First-principles data

When A15 Mo3Ge (Pm-3n) is calculated with HSE06, the mean atomic volume is 15 Å^3/atom.